First-principles data

formula & symmetry & case & functional & remark & ΔE$_{sub}$ [eV] \\
\hline
NbWS2Se2 & P3m1 & P substituting for Se (next to 3 Nb), 1 in 8 & DFT-LDA & doubtful: it includes the strain energy of another functional's geometry & 1.56 \\
Cd$_2$BeTe$_3$ & P3m1 & substitutional bismuth impurity at the tellurium site (Bi$_{\mathrm{Te}}$) (next to 3 Be and 1 Cd), 1 in 12 & PW91 & doubtful: it includes the strain energy of another functional's geometry & 1.82 \\
Si$_6$Ge$_3$CSn$_2$ & P1 & substitutional arsenic impurity at the germanium site (As$_{\mathrm{Ge}}$) (next to 1 Ge, 1 Si and 2 Sn), 1 in 12 & SevenNet-l3i5 (machine-learned potential) & - & -0.17 \\
NiPdSi & P31m & substitutional zinc impurity at the silicon site (Zn$_{\mathrm{Si}}$) (next to 6 Ni and 3 Pd), 1 in 9 & GGA-PBEsol & - & 2.02 \\
PbMgSSe & R3m & Au substituting for Pb, 1 in 7 & PET-OMat-S (machine-learned potential) & - & 1.64 \\
WMoSe2Te2 & P-6m2 & Nb substituting for W, 1 in 4 & PET-OMAD-S (machine-learned potential) & doubtful: it includes the strain energy of another functional's geometry & -1.49 \\
vanadium monoxide (VO) & R$\bar{3}$m & substitutional titanium impurity at the vanadium site (Ti$_{\mathrm{V}}$), 1 in 16 & GGA-PBE & - & -0.80 \\
MoWS$_2$Se$_2$ & P$\bar{6}$m2 & substitutional antimony impurity at the tungsten site (Sb$_{\mathrm{W}}$), 1 in 4 & MACE-MPA-0+D3(BJ) (machine-learned potential) & - & 4.16 \\
Al$_2$InScN$_4$ & Pm & substitutional oxygen impurity at the nitrogen site (O$_{\mathrm{N}}$) (next to 3 Al and 1 In), 1 in 16 & GGA-PBE & - & -1.45 \\
BiSb$_3$Se$_3$Te$_3$ & P1 & substitutional cadmium impurity at the antimony site (Cd$_{\mathrm{Sb}}$) (next to 2 Se and 4 Te), 1 in 9 & PBE+D3(BJ) & doubtful & -0.19 \\
GaScYN$_3$ & P3m1 & substitutional silicon impurity at the gallium site (Si$_{\mathrm{Ga}}$), 1 in 4 & MACE-MPA-0 (machine-learned potential) & - & -0.25 \\
Sb$_2$STe$_2$ & R3m & substitutional bromine impurity at the tellurium site (Br$_{\mathrm{Te}}$) (6-fold site), 1 in 14 & PET-OMat-S+D3(BJ) (machine-learned potential) & - & -0.96 \\
Al2Ga3As5 & Cm & Ti substituting for Al (site 2 of 2), 1 in 6 & SevenNet-0+D3(BJ) (machine-learned potential) & - & 0.30 \\
LaTi2TaO8 & I-4m2 & Sb substituting for Ti (site 1 of 2), 1 in 6 & r²SCAN & doubtful: it includes the strain energy of another functional's geometry & 7.47 \\
ZnMgSi$_2$O$_6$ & R3 & substitutional bismuth impurity at the magnesium site (Bi$_{\mathrm{Mg}}$), 1 in 4 & AM05 & doubtful: it includes the strain energy of another functional's geometry & 8.39 \\
LaAu & Cmcm & Y substituting for La, 1 in 12 & GGA-PBEsol & - & -0.13 \\